We ran optB88-vdW on a (100)-oriented surface of tetragonal BaGaAl (#129) (slab thickness = 4.4 Å) and found that its ionization potential is 2.94 eV.
We ran GGA-PBEsol on a ruthenium dopant on a nickel site (site 1 of 3) in monoclinic Pt₅Ni₃Si₈ (#6) (site fraction 1/6) and found that its density of states within about 0.4 eV of the Fermi level is 0.241 states/eV per atom.
We ran mBEEF on PdPtSe2O6 (P-1) (remark: doubtful: it includes the strain energy of another functional's geometry) and found that its formation energy is -0.73 eV/atom.
When a (100)-oriented surface of orthorhombic In₄GaP₄Sb (#44) (slab thickness = 4.2 Å) is calculated with GGA-PBEsol, the computed smallest direct gap is 0.468 eV.
We ran r2SCAN+SOC on a palladium dopant on a rhodium site in cubic Rh₂CuSi (#225) (site fraction 1/16) and found that its density of states within about 0.4 eV of the Fermi level is 0.368 states/eV per atom.
We ran GGA-PBEsol on the (001) surface of Mg4PdBi (C2/c) (5.3 Å film) and found that its surface energy is 0.81 J/m2.
We ran r2SCAN+D3(BJ)+SOC on a copper dopant on a silver site in tetragonal La₅Ag₂Sb (#140) (site fraction 1/8) and found that its density of states within about 0.4 eV of the Fermi level is 1.133 states/eV per atom.
When a (112̄0)-oriented surface of trigonal Rb₂YScS₄ (#164) (slab thickness = 7.8 Å) is calculated with HSE, the computed smallest direct gap is 3.307 eV.
When a neutral indium-on-gallium antisite defect (site 1 of 4) in monoclinic InGa₄NAs₄ (#8) (30-atom supercell, referenced to the pure elements) is calculated with r²SCAN, the formation energy is 0.49 eV.
When monoclinic Zr₃Ti₅Si₈ (#6) is calculated with r²SCAN, the lattice constant a is 6.707 Å, the lattice constant b is 3.697 Å, the lattice constant c is 10.26 Å and the β of the conventional cell is 90.41 °.
We ran GGA-PBEsol on a neutral zinc vacancy defect (next to 2 S and 2 Se) in orthorhombic Zn₄SSe₂Te (#38) (32-atom supercell, referenced to the pure elements) and found that its formation energy is 2.59 eV.
We ran r²SCAN on a phosphorus dopant on an oxygen site (next to 2 Al and 2 Mg) in calcium titanate-type MgAl₂O₄ (site fraction 1/40) and found that its substitution energy is 9.98 eV.
When a magnesium dopant on a zinc site (next to 4 Nb and 8 Zn) in tetragonal ZrNbZn₆ (#123) (site fraction 1/24) is calculated with GGA-PBEsol, the density of states within about 0.4 eV of the Fermi level is 0.529 states/eV per atom.
We ran r²SCAN on a (110)-oriented surface of monoclinic SrAuBiSe₃ (#11) (slab thickness = 10.8 Å) and found that its electron affinity is 4.02 eV.
We ran SevenNet-l3i5 (machine-learned potential) on a neutral palladium-on-strontium antisite defect in cubic SrPd₄In (#216) (24-atom supercell, referenced to the pure elements) and found that its formation energy is 1.69 eV.
When orthorhombic TaW₃Se₆Te₂ (#25) is calculated with HSE06+D3(BJ) (remark: doubtful: it includes the strain energy of another functional's geometry), the formation energy is -0.53 eV/atom.